Relaxed structures from a DFT study of these cases:
- an O vacancy with added 2 H near the interface of amorphous HfO2 on amorphous InGa3Zn2O8
- an O vacancy near the interface of amorphous HfO2 on amorphous InGa3Zn2O8

They can include metastable forms and reference structures, such as a clean host or a free molecule. Learned potentials proposed many of the starting structures, and made any amorphous part.

A periodic cell (Ga30H2Hf40In10O159Zn20, charge +4), relaxed in HSE06:
261
Lattice="11 0 0 0 11 0 0 0 25.96" pbc="T T T"
O 6.371 8.379 0.003
Ga 0.901 4.895 0.2
O 0.661 1.433 0.433
Ga 1.896 9.362 0.548
O 4.466 10.93 0.642
O 4.599 5.733 0.747
Zn 4.929 1.839 0.947
O 0.584 8.095 0.853
O 3.522 8.45 0.908
In 9.719 2.424 1.007
O 10.355 5.855 0.962
O 7.789 9.939 1.333
O 1.935 5.614 1.621
O 7.289 5.832 1.732
Zn 7.382 0.812 1.782
Zn 7.197 7.946 1.77
In 9.872 9.798 1.829
O 1.127 10.396 1.898
Ga 1.506 1.337 2.126
O 3.29 1.974 2.055
Zn 5.832 4.537 2.064
Ga 4.647 9.766 2.099
O 6.319 2.596 2.181
Zn 2.8 3.86 2.253
Ga 0.608 6.817 2.288
O 9.139 7.761 2.332
O 9.446 0.857 2.434
In 3.59 6.8 2.433
O 0.945 3.173 2.527
O 9.009 3.685 2.495
Ga 9.029 5.559 2.533
O 5.402 8.095 2.816
O 5.895 0.042 3.034
O 1.83 7.858 3.21
O 4.236 4.759 3.286
O 3.451 10.189 3.431
Zn 4.186 1.051 3.618
Zn 7.693 2.883 3.634
O 10.735 5.794 3.563
Ga 1.606 9.701 3.648
O 1.258 0.763 4
Ga 0.466 4.158 4.017
O 10.419 9.611 3.95
O 8.322 5.997 4.302
In 10.18 0.781 4.435
In 9.181 7.912 4.472
Ga 6.85 10.642 4.527
O 3.847 6.901 4.677
Ga 5.685 7.822 4.666
O 7.261 8.889 4.718
O 8.128 0.973 4.922
O 10.411 2.971 4.976
Ga 3.735 5.01 5.068
O 3.776 2.032 5.171
O 6.871 3.506 5.225
O 1.912 4.673 5.162
O 1.832 9.419 5.514
Ga 7.435 5.175 5.649
O 6.136 6.447 5.778
Ga 2.993 8.081 5.79
In 2.063 1.131 5.898
O 5.968 0.288 6.029
Zn 5.24 2.784 6.131
O 4.751 8.711 6.313
O 10.895 0.154 6.412
O 9.9 7.776 6.425
Zn 0.215 9.169 6.567
Ga 7.548 1.238 6.721
O 4.367 4.463 6.735
Ga 10.546 3.297 6.758
Zn 1.733 5.278 7.056
Ga 4.851 10.374 7.134
O 1.109 2.422 7.217
O 2.335 7.169 7.228
O 10.844 4.992 7.347
O 3.179 0.079 7.36
O 8.171 5.257 7.384
Zn 5.829 7.271 7.431
O 9.135 2.305 7.491
Ga 9.65 6.383 7.566
O 6.422 2.321 7.714
O 8.312 10.771 7.691
Ga 10.001 0.603 7.917
O 0.774 9.356 8.493
Ga 4.405 4.458 8.661
O 7.182 7.854 8.662
Zn 1.982 2.666 8.834
In 7.796 3.611 8.771
O 2.531 4.824 8.832
Ga 2.268 10.386 8.798
O 5.724 10.458 8.794
O 4.672 6.527 8.866
Ga 3.053 7.343 8.912
Ga 7.418 9.644 8.855
Zn 5.523 1.434 9.309
O 3.987 2.674 9.252
O 10.055 7.05 9.313
O 3.484 9.117 9.412
O 6.103 4.569 9.608
O 10.29 0.715 9.651
Ga 0.436 8.188 9.857
O 2.013 0.714 9.96
O 7.474 1.887 10.227
In 6.291 6.596 10.248
O 1.808 6.954 10.183
O 9.066 4.225 10.327
O 1.161 3.204 10.546
O 8.34 9.934 10.5
Ga 1.795 5.026 10.605
Ga 9.591 5.93 10.722
Ga 8.825 0.724 10.758
Ga 4.59 9.84 10.76
O 4.733 0.693 11.078
Zn 0.563 0.258 11.242
In 3.047 2.1 11.237
O 6.048 8.664 11.158
O 8.148 6.832 11.44
O 0.509 9.2 11.414
O 3.294 4.269 11.564
O 0.153 5.443 11.579
Ga 7.85 8.674 11.726
Zn 6.731 2.635 11.761
In 10.388 3.257 11.764
H 5.824 0.619 12.058
O 9.92 1.255 12.139
O 5.677 6.281 12.284
O 3.821 9.288 12.358
O 6.652 0.771 12.653
O 1.955 0.996 12.726
Ga 4.506 4.929 12.689
Ga 1.009 8.172 12.85
O 5.933 3.711 13.001
Zn 5.249 8.124 13.02
Zn 7.43 5.412 13.141
O 2.079 6.618 13.069
O 9.22 4.506 13.346
O 0.769 3.494 13.399
O 10.452 7.353 13.404
O 7.825 8.725 13.531
Zn 2.98 10.427 13.544
Hf 0.317 5.456 13.754
H 7.984 9.576 14.001
Hf 1.046 1.756 14.449
O 1.817 8.772 14.414
O 4.176 5.141 14.5
Hf 6.527 0.877 14.637
Hf 3.067 6.96 14.874
Zn 9.244 7.557 14.871
O 4.911 7.846 14.889
O 7.169 5.151 15.118
O 4.849 1.913 15.205
O 10.129 2.345 15.153
Hf 5.597 3.823 15.247
O 8.088 10.765 15.179
O 0.099 10.998 15.203
O 2.629 0.067 15.288
O 7.428 2.552 15.268
O 1.59 5.653 15.369
O 5.418 10.395 15.391
Hf 8.925 4.025 15.524
O 10.088 5.735 15.488
O 2.079 2.655 15.788
Hf 9.467 0.74 16.143
O 7.934 7.852 16.22
Hf 1.216 9.621 16.257
Hf 6.094 8.734 16.439
O 10.755 8.045 16.637
Hf 4.111 0.43 16.667
O 2.536 7.825 16.688
Hf 0.534 6.127 17.036
O 10.97 3.989 17.109
O 5.445 4.08 17.181
O 8.353 4.394 17.452
O 10.198 10.359 17.546
Hf 1.782 3.165 17.616
O 5.391 7.182 17.568
O 5.835 1.143 17.689
O 2.328 10.459 17.721
O 4.759 9.695 17.77
O 9.282 1.799 17.886
Hf 9.025 8.528 17.888
O 7.372 9.71 17.94
O 2.153 5.113 18.025
Hf 6.768 5.659 17.96
O 3.423 1.952 18.079
Hf 3.565 8.086 18.497
O 0.857 1.706 18.672
Hf 9.864 3.662 18.807
O 8.125 6.913 18.778
Hf 5.267 2.832 18.872
O 10.641 5.809 18.868
O 1.581 7.669 19.088
Hf 6.478 0.035 19.343
Hf 10.125 0.506 19.268
Hf 2.637 0.504 19.534
O 6.023 4.81 19.534
O 10.066 8.436 19.625
O 3.769 6.508 19.744
O 6.929 2.128 19.829
Hf 1.706 5.747 19.972
O 4.634 0.953 20.075
O 0.739 3.913 20.119
O 8.691 4.574 20.12
O 3.278 9.503 20.078
O 0.776 10.747 20.217
O 8.412 10.83 20.153
O 9.802 2.178 20.472
O 4.179 3.448 20.478
Hf 9.411 6.494 20.468
Hf 0.856 8.779 20.672
O 6.169 9.786 20.982
O 2.315 1.696 21.201
Hf 4.7 5.337 21.25
O 0.359 6.776 21.327
Hf 7.622 3.305 21.356
O 8.066 7.703 21.37
Hf 0.514 2.44 21.542
O 2.604 5.568 21.77
Hf 4.379 9.063 21.891
Hf 8.131 9.644 21.869
O 6.605 4.913 22.038
O 5.3 7.2 22.048
O 10.286 9.475 22.006
Hf 4.216 2.048 22.068
O 2.315 8.416 22.141
O 9.094 5.615 22.391
O 6.235 2.176 22.511
O 4.184 10.982 22.53
O 4.237 4.008 22.937
O 8.71 2.856 22.987
Hf 7.248 6.676 22.961
O 0.497 3.574 23.13
Hf 1.676 6.761 23.14
O 0.422 1.01 23.252
O 7.277 8.705 23.537
O 8.712 10.79 23.521
Hf 10.703 10.201 23.799
Hf 9.645 4.454 23.941
O 0.396 8.242 24.011
O 4.317 8.945 24.021
O 3.209 1.755 24.061
Hf 7.149 2.192 24.412
O 3.166 6.369 24.426
O 0.348 5.826 24.53
O 5.856 5.967 24.495
O 6.116 0.326 24.631
Hf 3.972 10.885 24.572
Hf 1.302 2.224 24.679
O 8.601 6.463 24.683
Hf 4.197 4.499 24.831
O 1.966 10.354 24.98
O 8.098 3.879 25.164
Hf 7.54 9.99 25.183
O 5.487 3.018 25.405
Hf 10.243 7.39 25.428
Hf 4.709 7.484 25.36
O 10.728 3.53 25.529
O 9.651 9.425 25.515
O 2.383 3.846 25.553
Zn 7.269 5.48 25.828
O 8.224 1.232 25.891

A periodic cell (Ga30H2Hf40In10O159Zn20, charge +4), relaxed in HSE06:
261
Lattice="11 0 0 0 11 0 0 0 25.96" pbc="T T T"
Ga 0.892 4.899 0.199
O 0.652 1.447 0.432
Ga 1.886 9.368 0.54
O 4.452 10.941 0.637
O 4.588 5.739 0.744
O 0.582 8.094 0.844
O 3.513 8.459 0.902
Zn 4.912 1.849 0.951
In 9.701 2.434 0.998
O 10.346 5.857 0.958
O 7.77 9.95 1.324
O 1.927 5.623 1.617
O 7.278 5.837 1.727
Zn 7.363 0.822 1.775
Zn 7.188 7.952 1.76
In 9.856 9.807 1.813
O 1.115 10.406 1.881
Ga 1.493 1.35 2.126
O 3.279 1.986 2.066
Zn 5.816 4.552 2.064
Ga 4.637 9.781 2.097
O 6.31 2.611 2.165
Zn 2.788 3.873 2.263
Ga 0.595 6.822 2.284
O 9.127 7.765 2.318
O 9.422 0.867 2.424
In 3.575 6.819 2.428
O 0.935 3.188 2.533
O 9 3.693 2.491
Ga 9.014 5.567 2.536
O 5.397 8.109 2.804
O 5.875 0.06 3.037
O 1.81 7.865 3.214
O 4.219 4.786 3.287
O 3.429 10.186 3.421
Zn 4.145 1.047 3.638
Zn 7.675 2.901 3.624
O 10.72 5.804 3.561
Ga 1.572 9.708 3.633
O 10.419 9.615 3.917
O 1.235 0.774 3.989
Ga 0.454 4.171 4.025
O 8.306 6.006 4.304
In 10.161 0.79 4.418
In 9.182 7.92 4.46
Ga 6.841 10.662 4.526
O 3.842 6.946 4.673
Ga 5.694 7.837 4.651
O 7.264 8.91 4.7
O 8.118 0.992 4.931
O 10.397 2.984 4.984
Ga 3.721 5.06 5.065
O 3.725 1.989 5.212
O 6.825 3.531 5.191
O 1.898 4.711 5.167
O 1.834 9.477 5.51
Ga 7.418 5.18 5.657
O 6.132 6.472 5.775
Ga 3.014 8.149 5.785
In 2.018 1.051 5.923
O 5.955 0.312 6.024
Zn 5.206 2.799 6.105
O 4.765 8.754 6.307
O 10.851 0.109 6.378
O 9.924 7.769 6.399
Zn 0.237 9.15 6.6
Ga 7.525 1.244 6.732
O 4.364 4.492 6.705
Ga 10.525 3.32 6.764
Zn 1.71 5.404 7.03
Ga 4.854 10.405 7.146
O 2.362 7.258 7.24
O 0.991 2.299 7.269
O 10.848 5.012 7.323
O 3.176 0.076 7.412
O 8.167 5.238 7.384
Zn 5.865 7.327 7.419
O 9.132 2.318 7.534
Ga 9.625 6.385 7.541
O 6.409 2.357 7.686
O 8.292 10.79 7.707
Ga 9.985 0.653 7.864
O 0.846 9.331 8.502
Ga 4.391 4.526 8.62
O 7.226 7.913 8.622
Zn 1.994 2.8 8.743
O 2.5 4.851 8.776
O 4.668 6.601 8.837
O 5.709 10.513 8.81
In 7.741 3.581 8.86
Ga 3.088 7.467 8.931
Ga 7.393 9.697 8.919
Ga 2.282 10.427 8.88
Zn 5.461 1.479 9.234
O 3.95 2.728 9.197
O 10.1 7.055 9.263
O 10.239 0.386 9.626
O 6.065 4.639 9.551
O 3.486 9.197 9.58
H 9.768 10.555 9.805
Ga 0.462 8.177 9.859
O 1.907 0.758 9.989
In 6.3 6.642 10.22
O 1.845 6.977 10.174
O 7.325 1.9 10.292
O 9.114 4.218 10.277
O 1.118 3.256 10.484
Ga 1.767 5.078 10.563
O 8.357 9.981 10.592
Ga 9.6 5.932 10.652
Ga 4.67 9.912 10.896
O 4.663 0.829 11.09
O 6.095 8.672 11.061
In 2.933 2.163 11.195
Zn 0.533 0.262 11.319
Ga 8.383 0.763 11.311
O 8.174 6.837 11.325
O 0.454 9.203 11.418
O 3.255 4.33 11.503
O 0.139 5.484 11.564
Zn 6.035 2.103 11.807
In 10.38 3.279 11.753
Ga 7.864 8.626 11.771
O 9.961 1.269 12.077
O 5.77 6.226 12.294
Ga 4.498 4.948 12.613
O 4.093 9.369 12.557
O 7.109 0.688 12.712
O 1.966 1.003 12.736
Ga 0.887 8.217 12.899
O 5.765 3.574 12.973
Zn 7.367 5.088 13.015
O 1.992 6.694 13.055
Zn 5.554 8.156 13.184
O 9.206 4.426 13.327
O 0.821 3.518 13.361
O 10.358 7.354 13.424
O 7.612 8.6 13.554
Zn 3.018 10.46 13.578
Hf 0.304 5.464 13.737
O 4.069 5.19 14.419
O 1.778 8.856 14.404
H 8.109 9.736 14.449
Hf 1.17 1.804 14.489
Hf 6.644 0.781 14.614
Zn 8.975 7.457 14.722
Hf 3.022 7.049 14.833
O 7.095 4.791 15.023
O 4.909 7.783 14.975
O 5 1.869 15.14
O 8.217 10.479 15.14
O 0.148 0.052 15.188
O 10.313 2.398 15.193
Hf 5.338 3.85 15.217
O 2.668 0.169 15.307
O 1.573 5.711 15.344
O 5.504 10.348 15.42
O 7.847 2.078 15.473
Hf 8.945 3.946 15.527
O 10.053 5.683 15.467
O 2.234 2.804 15.765
Hf 9.48 0.806 16.09
O 7.888 7.674 16.275
Hf 1.163 9.638 16.289
Hf 6.096 8.664 16.484
Hf 4.173 0.378 16.679
O 2.535 7.867 16.67
O 10.769 8.027 16.669
Hf 0.51 6.106 17.015
O 0.004 3.983 17.126
O 5.403 4.065 17.165
O 8.357 4.379 17.432
O 10.214 10.354 17.497
Hf 1.828 3.18 17.616
O 5.383 7.144 17.634
O 5.854 1.125 17.694
O 2.353 10.427 17.719
O 4.781 9.671 17.791
O 9.356 1.8 17.87
Hf 9.051 8.492 17.868
O 7.403 9.688 17.915
O 2.156 5.133 18.014
Hf 6.785 5.64 17.984
O 3.449 1.924 18.051
Hf 3.549 8.075 18.499
O 0.909 1.683 18.642
Hf 9.893 3.653 18.817
O 8.124 6.899 18.805
Hf 5.274 2.81 18.871
O 10.641 5.808 18.872
O 1.579 7.672 19.098
Hf 10.148 0.485 19.236
Hf 6.5 0.017 19.34
Hf 2.645 0.499 19.518
O 6.041 4.769 19.541
O 10.061 8.441 19.614
O 3.752 6.49 19.75
O 6.942 2.112 19.825
Hf 1.699 5.748 19.968
O 4.644 0.95 20.069
O 0.752 3.897 20.102
O 8.704 4.56 20.119
O 3.292 9.493 20.079
O 8.43 10.822 20.134
O 0.788 10.736 20.2
O 9.834 2.154 20.449
O 4.17 3.443 20.466
Hf 9.408 6.49 20.473
Hf 0.856 8.778 20.677
O 6.179 9.788 20.98
O 2.317 1.684 21.193
Hf 7.602 3.315 21.348
Hf 4.683 5.331 21.254
O 0.353 6.776 21.327
O 8.073 7.708 21.375
Hf 0.518 2.425 21.541
O 2.59 5.56 21.773
Hf 4.381 9.064 21.887
Hf 8.141 9.649 21.864
O 6.592 4.919 22.039
O 5.293 7.199 22.04
O 10.293 9.481 22.003
Hf 4.209 2.044 22.062
O 2.313 8.415 22.142
O 9.082 5.616 22.388
O 6.225 2.18 22.504
O 4.185 10.983 22.526
O 4.227 4.007 22.932
O 8.698 2.86 22.971
Hf 7.239 6.684 22.959
O 0.487 3.573 23.122
Hf 1.67 6.761 23.14
O 0.421 1.012 23.246
O 7.27 8.713 23.528
O 8.715 10.791 23.518
Hf 10.707 10.202 23.801
Hf 9.639 4.452 23.931
O 0.387 8.241 24.008
O 4.309 8.947 24.019
O 3.199 1.755 24.054
Hf 7.136 2.196 24.405
O 3.161 6.371 24.422
O 0.339 5.827 24.525
O 5.848 5.969 24.492
O 6.107 0.329 24.623
Hf 3.963 10.887 24.567
Hf 1.294 2.231 24.677
O 8.591 6.467 24.678
Hf 4.189 4.503 24.828
O 1.95 10.357 24.969
O 8.092 3.879 25.156
Hf 7.533 9.996 25.174
O 5.476 3.019 25.398
Hf 10.234 7.39 25.426
Hf 4.702 7.487 25.359
O 10.719 3.535 25.523
O 2.375 3.85 25.548
O 9.646 9.429 25.515
Zn 7.264 5.48 25.824
O 8.214 1.236 25.88
O 6.367 8.382 25.951

A periodic cell (Ga30Hf40In10O160Zn20), relaxed in r2SCAN:
260
Lattice="11 0 0 0 11 0 0 0 25.96" pbc="T T T"
Ga 0.944 4.908 0.161
O 0.685 1.428 0.439
Ga 1.895 9.377 0.534
O 4.421 10.949 0.62
O 4.616 5.746 0.743
O 0.622 8.073 0.821
Zn 4.908 1.848 0.941
O 10.362 5.855 0.94
O 3.519 8.453 0.887
In 9.767 2.436 1.024
O 7.772 9.958 1.325
O 1.927 5.602 1.624
Zn 7.372 0.847 1.728
O 7.29 5.85 1.715
Zn 7.198 7.959 1.766
In 9.856 9.833 1.835
O 1.098 10.391 1.903
Zn 5.817 4.551 2.048
O 3.271 1.964 2.073
O 6.324 2.611 2.115
Ga 4.61 9.774 2.069
Ga 1.48 1.33 2.161
Zn 2.773 3.847 2.284
Ga 0.577 6.814 2.276
O 9.153 7.78 2.327
In 3.563 6.8 2.416
O 9.43 0.887 2.468
O 0.907 3.161 2.547
O 8.991 3.695 2.485
Ga 9.015 5.566 2.537
O 5.378 8.106 2.778
O 5.846 0.067 2.961
O 1.765 7.877 3.213
O 4.218 4.75 3.273
O 3.412 10.165 3.424
Zn 7.684 2.858 3.606
O 10.709 5.784 3.553
Zn 4.125 1.013 3.663
Ga 1.542 9.716 3.682
O 1.216 0.759 4.044
O 10.367 9.657 3.978
Ga 0.427 4.149 4.054
O 8.3 6.011 4.291
Ga 6.815 10.648 4.446
In 10.135 0.793 4.535
In 9.159 7.93 4.487
O 3.747 6.905 4.632
Ga 5.603 7.863 4.638
O 7.219 8.894 4.656
O 8.068 0.98 4.921
O 10.344 2.969 5
O 6.715 3.558 5.055
O 1.87 4.702 5.145
Ga 3.702 5.024 5.066
O 3.668 2.038 5.16
O 1.721 9.43 5.539
Ga 7.35 5.163 5.589
O 6.034 6.425 5.666
Ga 2.87 8.06 5.771
O 5.851 0.271 5.89
In 1.966 1.182 6.007
Zn 5.171 2.781 6.066
O 4.651 8.7 6.214
O 9.84 7.839 6.439
O 10.835 0.264 6.621
O 4.327 4.463 6.71
Zn 0.13 9.258 6.69
Ga 7.444 1.089 6.75
Ga 10.449 3.316 6.809
Ga 4.756 10.363 7.045
Zn 1.617 5.264 7.075
O 1.109 2.615 7.229
O 10.697 5.072 7.215
O 2.205 7.199 7.225
O 8.053 5.189 7.322
Zn 5.741 7.224 7.348
O 3.083 0.047 7.398
O 9.07 2.302 7.547
O 6.323 2.289 7.565
Ga 9.452 6.433 7.554
O 8.284 10.704 7.693
Ga 9.84 0.627 8.202
O 7.252 7.708 8.399
Ga 4.269 4.447 8.647
O 0.627 9.467 8.609
O 5.735 10.439 8.564
In 7.656 3.537 8.724
O 4.576 6.546 8.746
O 2.422 4.847 8.817
Ga 2.965 7.357 8.917
Ga 7.321 9.486 8.88
Ga 2.214 10.431 8.919
Zn 1.792 2.727 8.99
Zn 5.426 1.363 9.25
O 3.869 2.649 9.191
O 9.948 6.974 9.281
O 3.37 9.121 9.502
O 5.973 4.558 9.555
Ga 0.27 8.155 9.882
O 1.815 0.825 10.005
O 9.876 0.962 10.001
O 7.143 1.88 10.088
O 1.683 6.966 10.133
In 6.215 6.61 10.158
O 8.478 9.764 10.332
O 0.638 3.462 10.361
O 8.706 4.165 10.507
Ga 1.535 5.081 10.618
O 6.073 8.731 10.648
Ga 9.402 5.871 10.71
O 4.647 0.572 10.877
Ga 4.554 9.767 10.871
Ga 8.229 0.653 11.023
Zn 0.315 0.189 11.143
In 3.231 2.041 11.25
O 7.985 6.818 11.357
O 0.416 9.226 11.39
O 3.061 4.237 11.471
Zn 7.047 3.235 11.589
O 10.962 5.732 11.618
Ga 7.605 8.877 11.754
In 10.186 3.079 11.895
O 5.125 6.534 11.953
O 7.256 10.659 12.39
O 8.312 1.97 12.48
Ga 4.351 5.004 12.47
O 0.012 1.278 12.634
O 4.027 9.273 12.554
O 5.729 3.782 12.824
Ga 0.849 8.338 12.921
O 1.902 6.781 13.031
O 2.748 1.246 13.086
Zn 5.37 8.032 13.201
O 0.814 3.783 13.288
O 9.213 4.712 13.435
Zn 7.847 6.15 13.392
O 7.355 8.082 13.442
O 10.278 7.643 13.613
Hf 0.2 5.634 13.76
Zn 3.223 10.476 13.751
Hf 7.183 0.761 14.12
Hf 1.192 1.997 14.182
O 4.114 5.289 14.337
O 1.81 8.93 14.392
Zn 8.944 8.63 14.584
O 5.391 1.899 14.835
Hf 3.019 7.085 14.776
O 8.701 10.598 14.853
Hf 5.466 3.936 14.978
O 7.123 5.051 15.081
O 4.854 7.933 15.055
O 10.43 2.604 15.178
O 1.648 5.703 15.307
O 6.019 10.496 15.292
O 0.525 0.318 15.373
O 8.018 2.123 15.365
Hf 8.982 4.04 15.478
O 2.487 2.714 15.615
O 10.187 5.68 15.612
O 3.107 10.698 15.674
Hf 9.682 0.939 16.029
O 7.989 7.903 16.168
Hf 4.669 0.693 16.338
Hf 1.295 9.68 16.331
Hf 6.167 8.79 16.447
O 2.553 7.75 16.682
O 10.892 8.065 16.714
O 5.472 4.013 17.011
Hf 0.67 6.159 16.995
O 0.198 3.967 17.188
Hf 2.007 3.132 17.435
O 8.449 4.372 17.432
O 10.242 10.39 17.465
O 5.474 7.237 17.614
O 6.123 1.234 17.696
O 4.869 9.854 17.73
Hf 6.843 5.671 17.793
Hf 9.142 8.513 17.8
O 9.483 1.84 17.879
O 3.631 1.856 17.948
O 2.339 5.047 18.036
O 7.487 9.718 17.956
O 2.178 10.04 18.058
Hf 3.616 8.201 18.428
O 1.104 1.651 18.582
O 8.237 6.876 18.694
Hf 5.403 2.871 18.795
Hf 10.018 3.669 18.786
O 10.775 5.814 18.869
O 1.68 7.633 19.13
Hf 10.247 0.479 19.201
Hf 6.597 0.044 19.308
Hf 2.774 0.485 19.403
O 6.104 4.851 19.389
O 10.142 8.475 19.6
O 3.874 6.579 19.727
O 7.045 2.178 19.84
Hf 1.813 5.724 19.922
O 4.769 0.983 20.046
O 8.809 4.575 20.11
O 3.445 9.511 20.126
O 8.522 10.858 20.149
O 0.81 3.915 20.2
O 0.85 10.828 20.309
O 9.925 2.154 20.435
O 4.275 3.478 20.403
Hf 9.503 6.495 20.413
Hf 0.948 8.816 20.61
O 6.271 9.789 20.974
O 2.451 1.666 21.146
Hf 4.781 5.374 21.141
Hf 7.754 3.31 21.329
O 0.421 6.797 21.326
O 8.14 7.689 21.342
Hf 0.633 2.371 21.494
O 2.703 5.59 21.744
Hf 8.217 9.642 21.826
Hf 4.48 9.07 21.864
Hf 4.317 2.047 21.979
O 6.68 4.919 21.951
O 5.382 7.198 22.049
O 10.348 9.456 22.004
O 2.371 8.451 22.145
O 9.162 5.599 22.385
O 6.327 2.178 22.506
O 4.302 10.994 22.52
O 4.309 3.996 22.883
Hf 7.307 6.666 22.924
O 8.805 2.811 22.985
O 0.567 3.519 23.121
Hf 1.722 6.781 23.076
O 0.491 0.978 23.245
O 7.319 8.703 23.508
O 8.751 10.79 23.506
Hf 10.749 10.193 23.783
Hf 9.722 4.421 23.898
O 3.25 1.761 24.039
O 0.446 8.244 24.013
O 4.345 8.945 24.026
Hf 7.2 2.189 24.393
O 3.2 6.354 24.402
O 0.391 5.822 24.495
O 5.89 5.945 24.475
Hf 4 10.892 24.541
O 6.151 0.322 24.655
Hf 1.347 2.205 24.665
O 8.616 6.493 24.671
Hf 4.235 4.478 24.764
O 1.976 10.372 24.965
O 8.132 3.897 25.117
Hf 7.572 9.971 25.15
Hf 4.729 7.463 25.339
O 5.52 3.008 25.383
Hf 10.273 7.386 25.401
O 10.772 3.533 25.527
O 2.427 3.843 25.538
O 9.675 9.425 25.518
Zn 7.303 5.482 25.811
O 8.288 1.237 25.876
O 6.401 8.364 25.941
